Computed values

first intermediate in the aqueous cleavage of the Si-C bond of Si(CH2SiH3)2F-CH2SiH3 (a cluster model of SiC or SiCO) by water, 3 further explicit waters, in pure water, associative path; at this point: adduct
functional: B3LYP-D4/C-PCM
Si-C distance (bond to the leaving group): 1.947 Å
Si-O distance (new bond): 1.839 Å
angle between the new bond and the bond to the leaving group: 88 degrees